Computed values

When an As dangling bond (backed by two Ga and one In) with added OH near the interface of Al2O3 on In0.5Ga0.5As(110) (depth 0.6 Å in In0.5Ga0.5As from interface 1, upper In0.5Ga0.5As(110)/Al2O3 interface) is calculated with HISS (remark: one site in one model; the defect moves or rebonds away from this site; the site was built around H, so may be tight; a lower structure may be missing; the passivant doesn't stay bonded at the defect; its depth differs with its charge; not checked against measurements), the E_bind (>0 = bound) relative to free OH•, charge -1 before and after is 3.31 eV, the binding energy of OH (positive for bound) referenced to the free OH radical, EF at the valence-band maximum of In0.5Ga0.5As is 3.20 eV, the Eb relative to an isolated OH radical (positive if bound), EF at midgap of In0.5Ga0.5As is 3.50 eV and the binding energy of OH (positive for bound) referenced to the free OH radical, EF at the conduction-band minimum of In0.5Ga0.5As is 3.92 eV.